The nitrogen interstitial in wurtzite cadmium selenide was studied in hybrid DFT (HSE06) (remark: a lower state may be missing; this method missed its lab check on levels), where its zero-phonon line (ZPL) for hole capture at q = 0 equals 0.90 eV, its Franck-Condon shift d_FC for capture of a hole by a center of charge 0 equals 0.59 eV, its average phonon energy ⟨ħω⟩ for hole trapping at a defect of charge 0 equals 44 meV and its classical hole capture barrier from the configuration coordinate diagram (initial charge 0) equals 0.04 eV.
Within DD-RSH-CAM, an aluminum substitutional on tungsten in 2H-tungsten disulfide (remark: a lower state may be missing; this method missed its lab check on levels) is found to have a zero-phonon line energy E_ZPL for capture of an electron by the defect with charge 0 of 1.27 eV, a relaxation energy E_rel (electron capture, initial charge 0) of 0.05 eV, an emission peak energy for radiative electron capture in charge state 0 of 1.22 eV and a PL band width W(300 K) for electron capture by the 0 state of 0.13 eV.
An arsenic substitutional on cadmium in wurtzite cadmium sulfide was studied in r²SCAN+rVV10 with HSE06 band edges, where its zero-phonon line (ZPL) for hole capture at q = 0 equals 1.87 eV, its Franck-Condon shift d_FC for capture of a hole by a center of charge 0 equals 0.92 eV, its average phonon energy ⟨ħω⟩ for hole trapping at a defect of charge 0 equals 18 meV, its Huang–Rhys factor (lower bound) for hole capture in the 0 charge state equals 51.2, its classical hole capture barrier from the configuration coordinate diagram (initial charge 0) equals 0.25 eV and its FWHM at room temperature of the luminescence from hole capture by a centre of charge 0 equals 0.52 eV.
Within r²SCAN with HSE06 band edges, an arsenic substitutional on hafnium in HfO2 (hafnium oxide) in Pca21 (remark: this method missed its lab check on levels) is found to have a zero-phonon line energy E_ZPL for capture of an electron by the defect with charge +1 of 3.34 eV, a relaxation energy E_rel (electron capture, initial charge +1) of 2.10 eV, a mean phonon energy ħω for electron capture at q = +1 of 55 meV, a lower bound on the Huang–Rhys factor S for electron capture in charge state +1 of 38.4, a configuration-coordinate crossing-point barrier for electron capture by the +1 charge state of 0.18 eV and a PL band width W(300 K) for electron capture by the +1 state of 0.90 eV.
The tantalum interstitial in zinc-blende aluminum arsenide was studied in r²SCAN with HSE06 band edges (remark: a lower state may be missing), where its zero-phonon line (ZPL) for hole capture at q = +1 equals 1.12 eV, its Franck-Condon shift d_FC for capture of a hole by a center of charge +1 equals 0.22 eV, its average phonon energy ⟨ħω⟩ for hole trapping at a defect of charge +1 equals 38 meV, its Huang–Rhys factor (lower bound) for hole capture in the +1 charge state equals 5.8, its classical hole capture barrier from the configuration coordinate diagram (initial charge +1) equals 0.92 eV and its FWHM at room temperature of the luminescence from hole capture by a centre of charge +1 equals 0.27 eV.
Ru on Si's site in 3C-SiC in F-43m was studied in DD-RSH-CAM, where its zero-phonon line energy E_ZPL for capture of an electron by the defect with charge +1 equals 1.53 eV, its relaxation energy E_rel (electron capture, initial charge +1) equals 0.24 eV, its mean phonon energy ħω for electron capture at q = +1 equals 91 meV, its lower bound on the Huang–Rhys factor S for electron capture in charge state +1 equals 2.7, its configuration-coordinate crossing-point barrier for electron capture by the +1 charge state equals 1.71 eV and its emission peak energy for radiative electron capture in charge state +1 equals 1.29 eV.
Within r²SCAN with HSE06 band edges + a polaron self-interaction correction, a gallium substitutional on hafnium in ordered Hf0.5Zr0.5O2 in Cmmm (remark: this method missed its lab check on levels) is found to have a zero-phonon line energy E_ZPL for capture of an electron by the defect with charge 0 of 4.51 eV, a relaxation energy E_rel (electron capture, initial charge 0) of 1.34 eV, a mean phonon energy ħω for electron capture at q = 0 of 50 meV, a lower bound on the Huang–Rhys factor S for electron capture in charge state 0 of 27.0, a configuration-coordinate crossing-point barrier for electron capture by the 0 charge state of 1.88 eV and a PL band width W(300 K) for electron capture by the 0 state of 0.70 eV.
The titanium interstitial in zinc-blende indium phosphide in F-43m was studied in DD-RSH-CAM (remark: a lower state may be missing; this method missed its lab check on levels), where its zero-phonon line energy E_ZPL for capture of an electron by the defect with charge +3 equals 1.10 eV, its relaxation energy E_rel (electron capture, initial charge +3) equals 0.21 eV, its mean phonon energy ħω for electron capture at q = +3 equals 35 meV, its lower bound on the Huang–Rhys factor S for electron capture in charge state +3 equals 6.0, its configuration-coordinate crossing-point barrier for electron capture by the +3 charge state equals 0.93 eV and its emission peak energy for radiative electron capture in charge state +3 equals 0.89 eV.
The manganese interstitial in m-zirconia was studied in r²SCAN with HSE06 band edges (remark: a lower state may be missing), where its zero-phonon line energy E_ZPL for capture of an electron by the defect with charge +3 equals 2.92 eV, its relaxation energy E_rel (electron capture, initial charge +3) equals 1.00 eV, its mean phonon energy ħω for electron capture at q = +3 equals 59 meV, its lower bound on the Huang–Rhys factor S for electron capture in charge state +3 equals 16.9, its configuration-coordinate crossing-point barrier for electron capture by the +3 charge state equals 0.92 eV and its PL band width W(300 K) for electron capture by the +3 state equals 0.63 eV.
Within hybrid DFT (HSE06), interstitial Pd in alpha-quartz SiO2 in P3221 (remark: a lower state may be missing; this method missed its lab check on levels) is found to have a zero-phonon line (ZPL) for hole capture at q = 0 of 4.34 eV, a Franck-Condon shift d_FC for capture of a hole by a center of charge 0 of 1.60 eV, an average phonon energy ⟨ħω⟩ for hole trapping at a defect of charge 0 of 67 meV, a classical hole capture barrier from the configuration coordinate diagram (initial charge 0) of 1.18 eV, a free-to-bound emission peak (radiative hole capture, initial q = 0) of 2.74 eV and a FWHM at room temperature of the luminescence from hole capture by a centre of charge 0 of 0.83 eV.
Within r²SCAN with HSE06 band edges, an arsenic substitutional on tungsten in WO3 (tungsten trioxide) in P21/c (remark: this method missed its lab check on levels) is found to have a zero-phonon line energy E_ZPL for capture of an electron by the defect with charge 0 of 2.06 eV, a relaxation energy E_rel (electron capture, initial charge 0) of 1.46 eV, a mean phonon energy ħω for electron capture at q = 0 of 52 meV, a lower bound on the Huang–Rhys factor S for electron capture in charge state 0 of 27.8 and a configuration-coordinate crossing-point barrier for electron capture by the 0 charge state of 0.06 eV.
Within hybrid DFT (HSE06), the vanadium interstitial in silicon-I (remark: a lower state may be missing; this method missed its lab check on levels) is found to have a zero-phonon line energy E_ZPL for capture of an electron by the defect with charge +2 of 0.73 eV, a relaxation energy E_rel (electron capture, initial charge +2) of 0.02 eV, an emission peak energy for radiative electron capture in charge state +2 of 0.71 eV and a PL band width W(300 K) for electron capture by the +2 state of 0.08 eV.
Within DD-RSH-CAM, an yttrium substitutional on beryllium in wurtzite beryllium oxide (remark: the carriers may be the host's own; this method missed its lab check on levels) is found to have a zero-phonon line (ZPL) for hole capture at q = 0 of 9.16 eV, a Franck-Condon shift d_FC for capture of a hole by a center of charge 0 of 1.12 eV, an average phonon energy ⟨ħω⟩ for hole trapping at a defect of charge 0 of 107 meV, a Huang–Rhys factor (lower bound) for hole capture in the 0 charge state of 10.5, a classical hole capture barrier from the configuration coordinate diagram (initial charge 0) of 14.38 eV and a free-to-bound emission peak (radiative hole capture, initial q = 0) of 8.03 eV.
Within DD-RSH-CAM, a hafnium substitutional on boron in cubic boron arsenide in F-43m (remark: a charge may not be stable; this method missed its lab check on levels) is found to have a zero-phonon line (ZPL) for hole capture at q = 0 of 1.37 eV, a Franck-Condon shift d_FC for capture of a hole by a center of charge 0 of 0.40 eV, an average phonon energy ⟨ħω⟩ for hole trapping at a defect of charge 0 of 23 meV, a Huang–Rhys factor (lower bound) for hole capture in the 0 charge state of 17.9, a classical hole capture barrier from the configuration coordinate diagram (initial charge 0) of 0.58 eV and a free-to-bound emission peak (radiative hole capture, initial q = 0) of 0.97 eV.
An iodine substitutional on germanium in zinc-blende Ge0.5Si0.5 in F-43m was studied in DD-RSH-CAM (remark: a charge may not be stable), where its zero-phonon line energy E_ZPL for capture of an electron by the defect with charge +2 equals 0.75 eV, its relaxation energy E_rel (electron capture, initial charge +2) equals 0.03 eV, its emission peak energy for radiative electron capture in charge state +2 equals 0.72 eV and its PL band width W(300 K) for electron capture by the +2 state equals 0.10 eV.
A nitrogen substitutional on oxygen in sapphire (alumina) was studied in hybrid DFT (HSE06) (remark: not checked against measurements), where its zero-phonon line energy E_ZPL for capture of an electron by the defect with charge 0 equals 5.18 eV, its relaxation energy E_rel (electron capture, initial charge 0) equals 1.61 eV, its mean phonon energy ħω for electron capture at q = 0 equals 82 meV, its lower bound on the Huang–Rhys factor S for electron capture in charge state 0 equals 19.7, its configuration-coordinate crossing-point barrier for electron capture by the 0 charge state equals 1.98 eV and its emission peak energy for radiative electron capture in charge state 0 equals 3.57 eV.
An aluminum substitutional on silicon in Si2CN4 (silicon carbodiimide nitride) in Aea2 was studied in hybrid DFT (HSE06) (remark: a lower state may be missing; not checked against measurements), where its zero-phonon line energy E_ZPL for capture of an electron by the defect with charge 0 equals 5.19 eV, its relaxation energy E_rel (electron capture, initial charge 0) equals 0.58 eV, its mean phonon energy ħω for electron capture at q = 0 equals 90 meV, its lower bound on the Huang–Rhys factor S for electron capture in charge state 0 equals 6.4, its configuration-coordinate crossing-point barrier for electron capture by the 0 charge state equals 9.25 eV and its emission peak energy for radiative electron capture in charge state 0 equals 4.61 eV.
The sodium interstitial in Cu2O (cuprous oxide) in Pn-3m was studied in r²SCAN with HSE06 band edges (remark: a lower state may be missing), where its zero-phonon line (ZPL) for hole capture at q = 0 equals 1.47 eV, its Franck-Condon shift d_FC for capture of a hole by a center of charge 0 equals 0.18 eV, its average phonon energy ⟨ħω⟩ for hole trapping at a defect of charge 0 equals 22 meV, its classical hole capture barrier from the configuration coordinate diagram (initial charge 0) equals 2.29 eV and its FWHM at room temperature of the luminescence from hole capture by a centre of charge 0 equals 0.23 eV.
Within hybrid DFT (HSE06), Ga on Mo's site in 3R-MoS2 in R3m (remark: not checked against measurements) is found to have a zero-phonon line energy E_ZPL for capture of an electron by the defect with charge 0 of 1.05 eV, a relaxation energy E_rel (electron capture, initial charge 0) of 0.07 eV, an emission peak energy for radiative electron capture in charge state 0 of 0.98 eV and a PL band width W(300 K) for electron capture by the 0 state of 0.14 eV.
Within DD-RSH-CAM, the nickel interstitial in ordered Sc0.125Al0.875N in Cm (ordered alloy) (remark: a lower state may be missing; this method missed its lab check on levels) is found to have a zero-phonon line (ZPL) for hole capture at q = +1 of 3.21 eV, a Franck-Condon shift d_FC for capture of a hole by a center of charge +1 of 1.49 eV, a free-to-bound emission peak (radiative hole capture, initial q = +1) of 1.72 eV and a FWHM at room temperature of the luminescence from hole capture by a centre of charge +1 of 0.76 eV.
An erbium substitutional on tungsten in 2H-tungsten diselenide was studied in DD-RSH-CAM (remark: the carriers may be the host's own; this method missed its lab check on levels), where its zero-phonon line energy E_ZPL for capture of an electron by the defect with charge 0 equals 1.08 eV, its relaxation energy E_rel (electron capture, initial charge 0) equals 0.02 eV, its emission peak energy for radiative electron capture in charge state 0 equals 1.06 eV and its PL band width W(300 K) for electron capture by the 0 state equals 0.08 eV.
Within DD-RSH-CAM, a manganese substitutional on aluminum in wurtzite aluminum nitride in P63mc (remark: this method missed its lab check on levels) is found to have a zero-phonon line energy E_ZPL for capture of an electron by the defect with charge 0 of 4.02 eV, a relaxation energy E_rel (electron capture, initial charge 0) of 0.91 eV, a mean phonon energy ħω for electron capture at q = 0 of 89 meV, a lower bound on the Huang–Rhys factor S for electron capture in charge state 0 of 10.3, a configuration-coordinate crossing-point barrier for electron capture by the 0 charge state of 2.64 eV and an emission peak energy for radiative electron capture in charge state 0 of 3.10 eV.
Within DD-RSH-CAM, Na on Al's site in AlSb in F-43m (remark: may be too deep) is found to have a zero-phonon line energy E_ZPL for capture of an electron by the defect with charge -1 of 0.98 eV, a relaxation energy E_rel (electron capture, initial charge -1) of 0.16 eV, a mean phonon energy ħω for electron capture at q = -1 of 28 meV, a configuration-coordinate crossing-point barrier for electron capture by the -1 charge state of 1.03 eV, an emission peak energy for radiative electron capture in charge state -1 of 0.82 eV and a PL band width W(300 K) for electron capture by the -1 state of 0.23 eV.
Within hybrid DFT (HSE06), a carbon substitutional on nitrogen in hexagonal boron nitride (remark: not checked against measurements) is found to have a zero-phonon line energy E_ZPL for capture of an electron by the defect with charge 0 of 3.03 eV, a relaxation energy E_rel (electron capture, initial charge 0) of 0.42 eV, a mean phonon energy ħω for electron capture at q = 0 of 164 meV, a lower bound on the Huang–Rhys factor S for electron capture in charge state 0 of 2.6, a configuration-coordinate crossing-point barrier for electron capture by the 0 charge state of 4.01 eV and an emission peak energy for radiative electron capture in charge state 0 of 2.61 eV.
Pt on Ga's site in ZnInGaO4 in R3m was studied in DD-RSH-CAM, where its zero-phonon line energy E_ZPL for capture of an electron by the defect with charge +1 equals 2.56 eV, its relaxation energy E_rel (electron capture, initial charge +1) equals 1.10 eV, its mean phonon energy ħω for electron capture at q = +1 equals 76 meV, its lower bound on the Huang–Rhys factor S for electron capture in charge state +1 equals 14.5, its configuration-coordinate crossing-point barrier for electron capture by the +1 charge state equals 0.48 eV and its emission peak energy for radiative electron capture in charge state +1 equals 1.46 eV.
Within hybrid DFT (HSE06), Ru on Al's site in rhombohedral LaAlO3 in R-3c is found to have a zero-phonon line energy E_ZPL for capture of an electron by the defect with charge +1 of 2.84 eV, a relaxation energy E_rel (electron capture, initial charge +1) of 0.94 eV, a mean phonon energy ħω for electron capture at q = +1 of 83 meV, a lower bound on the Huang–Rhys factor S for electron capture in charge state +1 of 11.3, a configuration-coordinate crossing-point barrier for electron capture by the +1 charge state of 0.96 eV and an emission peak energy for radiative electron capture in charge state +1 of 1.90 eV.
The ruthenium interstitial in ordered In0.75Al0.25As in P-43m (ordered alloy) was studied in r²SCAN+rVV10 with HSE06 band edges (remark: a lower state may be missing), where its zero-phonon line energy E_ZPL for capture of an electron by the defect with charge +2 equals 0.66 eV, its relaxation energy E_rel (electron capture, initial charge +2) equals 0.20 eV, its mean phonon energy ħω for electron capture at q = +2 equals 19 meV, its lower bound on the Huang–Rhys factor S for electron capture in charge state +2 equals 10.6, its configuration-coordinate crossing-point barrier for electron capture by the +2 charge state equals 0.26 eV and its PL band width W(300 K) for electron capture by the +2 state equals 0.25 eV.
Within hybrid DFT (HSE06), H on F's site in rhombohedral YOF in R-3m (remark: a charge may not be stable; the carriers may be the host's own) is found to have a zero-phonon line (ZPL) for hole capture at q = -1 of 6.16 eV, a Franck-Condon shift d_FC for capture of a hole by a center of charge -1 of 1.21 eV, an average phonon energy ⟨ħω⟩ for hole trapping at a defect of charge -1 of 63 meV, a Huang–Rhys factor (lower bound) for hole capture in the -1 charge state of 19.1, a classical hole capture barrier from the configuration coordinate diagram (initial charge -1) of 5.08 eV and a free-to-bound emission peak (radiative hole capture, initial q = -1) of 4.95 eV.
Within r²SCAN with HSE06 band edges, a substitutional gold impurity in diamond (carbon) is found to have a zero-phonon line energy E_ZPL for capture of an electron by the defect with charge +1 of 3.44 eV, a relaxation energy E_rel (electron capture, initial charge +1) of 0.13 eV, a mean phonon energy ħω for electron capture at q = +1 of 116 meV, a lower bound on the Huang–Rhys factor S for electron capture in charge state +1 of 1.1, a configuration-coordinate crossing-point barrier for electron capture by the +1 charge state of 20.82 eV and a PL band width W(300 K) for electron capture by the +1 state of 0.29 eV.
Er on Ta's site in B-Ta2O5 in C2/c was studied in DD-RSH-CAM, where its zero-phonon line energy E_ZPL for capture of an electron by the defect with charge -1 equals 3.60 eV, its relaxation energy E_rel (electron capture, initial charge -1) equals 1.75 eV, its mean phonon energy ħω for electron capture at q = -1 equals 50 meV, its lower bound on the Huang–Rhys factor S for electron capture in charge state -1 equals 34.8, its configuration-coordinate crossing-point barrier for electron capture by the -1 charge state equals 0.49 eV and its emission peak energy for radiative electron capture in charge state -1 equals 1.85 eV.
Within DD-RSH-CAM, the nickel interstitial in ferroelectric lithium tantalate in R3c (remark: a lower state may be missing; this method missed its lab check on levels) is found to have a zero-phonon line energy E_ZPL for capture of an electron by the defect with charge +3 of 5.07 eV, a relaxation energy E_rel (electron capture, initial charge +3) of 1.15 eV, a mean phonon energy ħω for electron capture at q = +3 of 75 meV, a lower bound on the Huang–Rhys factor S for electron capture in charge state +3 of 15.3, a configuration-coordinate crossing-point barrier for electron capture by the +3 charge state of 3.36 eV and an emission peak energy for radiative electron capture in charge state +3 of 3.93 eV.
Within r²SCAN with HSE06 band edges, a silicon substitutional on oxygen in zincite (zinc oxide) (remark: an unsure finite-size correction) is found to have a zero-phonon line (ZPL) for hole capture at q = +2 of 1.62 eV, a Franck-Condon shift d_FC for capture of a hole by a center of charge +2 of 0.73 eV, an average phonon energy ⟨ħω⟩ for hole trapping at a defect of charge +2 of 49 meV, a Huang–Rhys factor (lower bound) for hole capture in the +2 charge state of 15.0, a classical hole capture barrier from the configuration coordinate diagram (initial charge +2) of 0.27 eV and a FWHM at room temperature of the luminescence from hole capture by a centre of charge +2 of 0.52 eV.